* Sn2Ru3Sc (P-3m1, No. 164): r²SCAN lattice constant a 4.516 Å, lattice constant c 11.04 Å
* MnIrPt2 (P4/mmm): HSE density of states within about 0.4 eV of the Fermi level 0.555 states/eV per atom, largest spin moment on one atom 4.297 μB
* Zn2NbTi (P4/mmm, No. 123), neutral Zn vacancy (VZn), supercell of 32 atoms: HSE density of states within about 0.4 eV of the Fermi level 0.537 states/eV per atom
* GaIn2BiS6 (P21/m, No. 11): r²SCAN+D4 volume 23 Å³ per atom
* Au5Pd5Sr2 (Pmmm, No. 47), Ba dopant on a Sr site (BaSr) (next to 6 Au and 12 Pd), 1/4 substitution: SCAN+rVV10 (remark: doubtful: it includes the strain energy of another functional's geometry) substitution energy 0.0 eV
* YAuBi2 (P4/mmm), Sn substituting for Bi, 1 in 16: GGA-PBEsol density of states within about 0.4 eV of the Fermi level 0.467 states/eV per atom
* Ti8C5 (R-3m, No. 166), Ga dopant on a Ti site (GaTi) (3-fold site), 1/16 substitution: PET-OMat-S (machine-learned potential) substitution energy 1.7 eV
* Al2In4P3Sb3 (R3, No. 146): MS0 density of states within about 0.4 eV of the Fermi level 0.067 states/eV per atom
* Ag6GaAl (P4/mmm), Cd substituting for Ag (next to 8 Ag and 4 Ga), 1 in 24: r²SCAN lattice constant a 4.081 Å, lattice constant c 8.116 Å, mean distance from the doped site to its 12 nearest neighbours 2.918 Å, change in volume per atom 0.691 %
* Be2ZnCd2SSe4 (Cm): GGA-PBEsol hole mass (harmonic mean over directions) 0.693 m_e, energy of mixing from Be2Cd3SSe4 and Be2Zn3SSe4 in the Imm2 structure 5.587 meV/atom
* ScIrAl2 (Cmcm), (001) surface, 14.0 Å film: GGA-PBEsol density of states within about 0.2 eV of the Fermi level 0.544 states/eV per atom
* Zn2Sr3Ba (C2/m, No. 12): HSE12s density of states within about 0.4 eV of the Fermi level 1.030 states/eV per atom
* IrCs2FCl5(100) surface (I4mm, No. 107), slab thickness = 3.6 Å: HSE03 largest spin moment on one atom 0.585 μB
* Cu4ScLa(10-10) surface (P6/mmm, No. 191), slab thickness = 7.3 Å: r²SCAN+rVV10 surface energy 1.6 J/m²
* Ag2AlBO4 (I-4), (100) surface, 7.2 Å film: r²SCAN+rVV10 surface energy 1.8 J/m²
* InPO4 (I41/amd, No. 141), Ge dopant on an In site (GeIn), 1/6 substitution: GGA-PBEsol (remark: doubtful) net spin moment of the cell 0.111 μB, largest spin moment on one atom 0.034 μB
* Nb5TiC6 (C2/m), neutral C vacancy (site 2 of 2), 36-atom cell: r²SCAN mean outward shift of the defect site's first shell of neighbours 0.111 Å, largest shift of a host atom 0.129 Å
* Co5NbSc4 (P4/mmm, No. 123): GGA-PBEsol density of states within about 0.2 eV of the Fermi level 0.673 states/eV per atom, spin polarisation near the Fermi level 30.55 %, shear modulus (Hill average) 57.58 GPa, Young's modulus (Hill average) 150.8 GPa, elastic constant C11 212.0 GPa, elastic constant C12 102.1 GPa
* Pb7S5Se2 (C2/m), Sn substituting for Pb (site 4 of 4), 1 in 21: r²SCAN calculated widest gap near the Fermi level 0.635 eV, calculated gap between filled and empty levels 0.635 eV
* Co10Rh3Ir3 (C2, No. 5): GGA-PBEsol volume 12 Å³ per atom
* AgPdCa4 (P4/mcc, No. 124), Pt dopant on a Pd site (PtPd), 1/4 substitution: r²SCAN+rVV10 density of states within about 0.4 eV of the Fermi level 0.625 states/eV per atom
* NiPt6Co5 (Immm, No. 71), neutral Ni-on-Co antisite (NiCo) (site 2 of 3), pure-element reservoirs, 36-atom supercell: GGA-PBEsol defect formation energy -0.1 eV
* Al5NiIrRu3 (P4mm, No. 99), Cu dopant on a Ni site (CuNi), 1/4 substitution: AM05 density of states within about 0.4 eV of the Fermi level 0.482 states/eV per atom
* Ru2TiSi, film with its surfaces parallel to the (110) planes, thickness ≈ 15 Å: r²SCAN density of states within about 0.2 eV of the Fermi level 0.273 states/eV per atom